{"formula": "V_Ga near the interface of SiO2 with the (1-100) face of GaN", "case": "in GaN, 1.5 Å from interface 2, bonded to 4 N atoms", "xc": "HSE", "remark": "one site in one model; this method missed its lab check", "E(0/-1) − E_V, with E_V of GaN [eV]": 1.31, "E_C − E_t (0/-1, GaN) [eV]": 1.90, "Fermi level above the amorphous SiO2 VBM at which charge states 0 and -1 have equal formation energy [eV]": 2.58, "separation between the amorphous SiO2 conduction-band edge and the 0/-1 trap level, E_C − E_t [eV]": 4.89, "E(-1/-2) − E_V, with E_V of GaN [eV]": 1.75, "E_C − E_t (-1/-2, GaN) [eV]": 1.46}